First-principles data

compound, case, method, remark, result
a-InGaZnO (In:Ga:Zn = 10:1:1), "O atom (bonded to 4 In; 3.67 Å from the defect) at an O vacancy holding two H (charge 0; as two H on metals; the missing O was bonded to 4 In; nearest metals In at 2.1 Å, In at 2.2 Å, In at 2.3 Å, In at 2.3 Å and In at 3.4 Å)", LAK on r2SCAN geometries, such values missed their lab check; a learned potential made the glass, oxygen-17 quadrupolar coupling C_Q 2.44 MHz
the gas-phase reaction Al(acac)I2 → Al(acac)I + I, acac: acetylacetonate, r2SCAN+rVV10//PBE0-D3(BJ), not checked against measurements, ΔH_r(T = 298 K) 353.1 kJ mol⁻¹
vacant O site near the boundary between non-crystalline SiO2 and non-crystalline InGaZnO4, "6.4 Å into the amorphous InGaZnO4 from interface 1, total charge +2, reaction: H in the O vacancy + H on a nearby anion → the vacancy + H2", HSE, one path at one site in one model; not checked against measurements, E_TS − E_FS 0.41 eV
clean TiN(100) surface, "reaction MoF6 → MoF6* (between the inhibitors) at a full inhibitor layer of aniline (bound by aniline → C6H6N* + ½ H2; 4.5 per nm²), less one molecule per cell,, supercell area 1.78 nm², p_gas = 10 Pa", transition-state theory on optB88-vdW//r2SCAN+rVV10, "not checked against measurements; from a constrained structure, not a true saddle; the adsorbed precursor is ionized, so this holds only at about one per cell; the top may be a constrained point on the way into the layer; with estimated vibrations", "log k (base 10, k in s⁻¹) for the surface reaction from the adsorbed state at 400 °C 11.3"
m-phase HfO2(010) film between TiN(001) contacts, Hf atom (bonded to 5 O at 1.95 to 2.41 Å and 1 N at 2.19 Å; 3.2 Å from the defect's centre; 2.3 Å into the monoclinic HfO2(010) from the electrode's outer plane) at an O vacancy (4.2 Å into the monoclinic HfO2(010) from the electrode's outer plane) in a stack, r²SCAN, "one small model of the interface; the stack has a lower, rebuilt form; atoms move off their sites", topological (Bader) charge of Hf in the ground state 2.61 e; increase in electron population on the core-hole atom from states within about 1 eV of the Fermi energy 0.49
unsupported (0001) nanosheet of 6 cation layers taken from the wurtzite polymorph of AlN (P6_3mc), "OH⁻/H⁺ adsorbed on the positive/negative polar surface, 2 of each per 2×2 supercell of area 33 Å²", r2SCAN+rVV10, not checked against measurements, "(d_1,2 − d_bulk)/d_bulk for cation planes numbered from the +P face 2.7 %; (d_2,3 − d_bulk)/d_bulk for cation planes numbered from the +P face -2.1 %; (d_3,4 − d_bulk)/d_bulk for cation planes numbered from the +P face -1.7 %; (d_4,5 − d_bulk)/d_bulk for cation planes numbered from the +P face -1.6 %; (d_5,6 − d_bulk)/d_bulk for cation planes numbered from the +P face -2.1 %"
the gas-phase dissociative electron attachment e⁻ + C2F5Br → C2F5 + Br⁻, parent molecule: bromopentafluoroethane, CCSD(T)//ωB97X-D3(BJ), not checked against measurements, thermodynamic threshold energy at 0 K -0.35 eV
wurtzite Al0.67Sc0.33N doped with 2.08% Y on the cation sites, "zero stress, one Al31Sc16YN48 special quasirandom structure (SQS)", r2SCAN+rVV10, -, volumetric mass density 3.446 g/cm3; effective polar phonon frequency perpendicular to the c axis 606 cm^-1; effective polar-mode frequency along the c-axis 488 cm^-1
bare Mo(110) surface, "reaction [C4H4N]* + MoO2Cl2 → Cl* + [C4H4N]MoO2Cl* at a full inhibitor layer of pyrrole (bound by pyrrole → C4H4N* + ½ H2; 4.6 per nm²), supercell area 1.54 nm², p_gas = 10 Pa", transition-state theory on optB88-vdW//r2SCAN+rVV10, "not checked against measurements; from a constrained structure, not a true saddle; the adsorbed precursor is ionized, so this holds only at about one per cell; with estimated vibrations", "log k (base 10, k in s⁻¹) for the surface reaction from the adsorbed state at 400 °C 4.5"
single Mo adatom on α-cristobalite SiO2(101) with 2.4 OSiMe3 and 2.4 OH per nm², non-reacted adsorption configuration, r2SCAN+rVV10, this method missed its lab check; an atom lies within the surface, single-atom adsorption strength relative to the gas-phase atom (higher = more strongly bound) 0.44 eV
non-crystalline Si2N2O, "reaction Si-O + H2O → Si-OH + H-O of one molecule with one Si-O bond, pre-reaction complex at one representative 1.64 Å Si–O bond, attacked Si coordinated by 1 O and 3 N, leaving O by 2 Si, Si–O–Si angle 128°", r2SCAN+rVV10, a learned potential made the glass, attacked-Si Bader charge 3.13 e; atoms-in-molecules (AIM) net charge of the leaving oxygen -1.64 e; partial charge (Bader) on the molecule's O -1.24 e; Bader charge q(H) of the transferred atom 0.61 e
B2* → 2 B* on Rh(111), -, rev-vdW-DF2, -, "stretched B–B distance of the dissociating bond in the transition state 2.10 Å; absolute value of the transition-state imaginary frequency, frozen slab 301 cm^-1; net QTAIM charge on the adsorbate in the transition state 0.64 e; zero-point vibrational energy correction to the forward reaction barrier -0.03 eV"